Crystal, Case, Functional, Remark, C_Q(¹⁷O) [MHz], Voronoi spin population of the atom [electrons]
α-Al2O3, "native oxygen interstitial next to a gallium atom occupying an aluminum lattice site, charge -1, spin 1/2, about C1 symmetry, nucleus: O with 3 Al at 1.85 to 1.98 Å and 1 O at 1.86 Å, part of the defect and with the most spin", r2SCAN on HSE06 geometries, this charge is never the stable one, -5.80, 0.475